We ran G0W0 from r2SCAN, before the exciton on NaLiMoO4 (P4122) and found that its calculated G0W0 band gap without excitonic effects is 7.06 eV.
We ran G0W0 from r2SCAN, before the exciton on Zn2CO4 (Pnma) and found that its calculated G0W0 band gap without excitonic effects is 5.76 eV.
When K₂Ge₂O₃ (I2₁3) is calculated with G0W0 from r2SCAN, before the exciton, the calculated G0W0 band gap without excitonic effects is 3.37 eV.
When In₂CaO₄ (Fd3̄m) is calculated with G0W0 from r2SCAN, before the exciton, the calculated G0W0 band gap without excitonic effects is 3.99 eV.
When PbI₂ (R3m) is calculated with G0W0 from r2SCAN, before the exciton, the calculated G0W0 band gap without excitonic effects is 3.47 eV.
When LuKO₂ (R3̄m) is calculated with G0W0 from r2SCAN, before the exciton, the calculated G0W0 band gap without excitonic effects is 6.17 eV.
We ran G0W0 from r2SCAN, before the exciton on Li2CaO2 (P-3m1) and found that its calculated G0W0 band gap without excitonic effects is 7.72 eV.
We ran G0W0 from r2SCAN, before the exciton on Ca(OH)I (Pnma) and found that its calculated G0W0 band gap without excitonic effects is 6.14 eV.
We ran G0W0 from r2SCAN, before the exciton on tetragonal YOCl (P4/nmm) and found that its calculated G0W0 band gap without excitonic effects is 7.29 eV.
When OsBa₂H₆ (Fm3̄m) is calculated with G0W0 from r2SCAN, before the exciton, the calculated G0W0 band gap without excitonic effects is 3.49 eV.